Computed values

crystal; case; method; remark; result
CHCCCCH adsorbed on the Mo (110) facet; -; optB88-vdW//rev-vdW-DF2; the same calculation in rev-vdW-DF2 missed its lab check; formation energy (reference species: CH4(g), H2(g)) 4.70 eV
Mo(H2O)(NH2) adsorbed on Mo/N-terminated β-Mo2N(001); -; RPBE//rev-vdW-DF2; the same calculation in rev-vdW-DF2 missed its lab check; energy of formation from Mo(s), NH3(g), H2O(g) and H2(g) 0.46 eV
F at an interstitial site in amorphous InGaZnO4 formed by cooling at 3 K/ps; site where it relaxes to a fluoride ion in the -1 charge state, d(F–Ga) = 2.08 Å, d(F–Zn) = 2.15, 2.17 Å, EF = EC, μ_F = ½E(F2); r2SCAN; "a learned potential made the glass; not checked against measurements; one site in one model"; ΔEf (charge -1) -3.23 eV
oxygen interstitial (O_i) in amorphous In-Ga oxide with In:Ga = 1:5; site hosting a peroxo group at defect charge 0, each O bound to two Ga (1.99, 2.07 Å for one and 1.88, 2.34 Å for the other), Fermi level at the bottom of the conduction band, with respect to 1/2 O2; HISS; "a learned potential made the glass; not checked against measurements, and a related check on crystals missed; one site in one model"; "ΔEf (charge 0) 0.91 eV; ΔEf (charge -2) -3.80 eV"